Computed values

## stishovite (silica)
r2SCAN results
static permittivity: 10.6
lab value: SiO2 (amorphous, fused silica): static permittivity 3.78

## Ca2Ti3O8 (No. 12)
r2SCAN results
theoretical band gap: 3.24 eV